Computed values

brookite (titanium dioxide), +0.5% (001) biaxial strain by RPBE => computed bandgap energy 2.36 eV; vs experiment: unstrained TiO2 (brookite, Pbca): band gap = 3.14 eV